Crystal & Symmetry & Theory & Result \\
\hline
ordered RuSb$_{1.5}$As$_{0.5}$ & Pm & r²SCAN & 4d-projected electron count per Ru site in the occupied bands 7.5; mean energy of the filled ruthenium 4d states measured from the valence band edge -2.39 eV; 5s-projected electron count per Sb site in the occupied bands 1.6; mean energy of the filled antimony 5s states measured from the valence band edge -9.44 eV; 5p-projected electron count per Sb site in the occupied bands 3.2; mean energy of the filled antimony 5p states measured from the valence band edge -3.33 eV \\
I6 Li1 Pb2 Tl1 & R3 & r2SCAN+rVV10 & Li–I nearest-neighbor distance 3.01 angstrom; Pb–I nearest-neighbor distance 3.17 angstrom; Tl–I nearest-neighbor distance 3.36 angstrom \\